Simulation summary

Calculations on a Ga atom (bonded to 4 O; 3.89 Å from the defect) at an O vacancy holding one H (charge +1; as H on metal; the missing O was bonded to 1 In and 2 Ga; nearest metals Ga at 1.7 Å, In at 2.2 Å, Ga at 2.5 Å, Zn at 3.0 Å and Ga at 3.5 Å) in InGaZnO4 in a low-density amorphous state at 5.53 g/cm³ with r2SCAN (remark: such values missed their lab check; a learned potential made the glass) yield a quadrupole coupling C_Q of ⁷¹Ga of -10.3 MHz and a field-gradient asymmetry η of 0.45.

With r2SCAN, we obtain for a Ga atom (neighbours O at 1.81, 1.84, 1.85 and 1.91 Å; nearest metal Ga at 3.12 Å; 2.4 Å from the defect) at interstitial H (charge +1; as a hydroxyl; nearest metals Ga at 2.3 Å, Ga at 2.4 Å, Ga at 2.4 Å, Ga at 2.8 Å and Ga at 3.0 Å) in Ga2O3 in the amorphous phase (remark: such values missed their lab check; a learned potential made the glass) a quadrupole coupling C_Q of ⁷¹Ga of 15.3 MHz and a field-gradient asymmetry η of 0.67.

With LAK on r²SCAN geometries, we obtain for a Ga atom (bonded to 4 O; 2.86 Å from the defect) at interstitial H (charge -1; as a hydroxyl; nearest metals Ga at 2.4 Å, Zn at 2.7 Å, Ga at 2.9 Å, In at 3.1 Å and In at 3.2 Å) in amorphous multicomponent oxide with In, Ga and Zn cations in a mole ratio of 1:3:2 (remark: such values missed their lab check; a learned potential made the glass; metals trap two of the electrons, and in HSE06 such forms are almost never as stable as charge +1; includes a lasting rearrangement of the glass) a quadrupole coupling C_Q of ⁷¹Ga of -16.6 MHz.

Calculations on a Ga atom (bonded to 5 O; 3.95 Å from the defect) at interstitial H (charge +1; as a hydroxyl; nearest metals In at 2.7 Å, In at 2.7 Å, In at 2.7 Å, Ga at 3.0 Å and In at 3.3 Å) in amorphous InGaO_x (In/Ga = 1/1) with r2SCAN (remark: such values missed their lab check; a learned potential made the glass) yield a quadrupole coupling C_Q of ⁷¹Ga of 9.7 MHz and a field-gradient asymmetry η of 0.82.